LuSF (R-3m)
functional: DD-PBE0
calculated VBM–CBM gap: 3.85 eV

triclinic InSbSe4 (P-1)
functional: r²SCAN
near-Fermi-level density of states (DOS, window half-width ≈ 0.4 eV): 0.320 states/eV per atom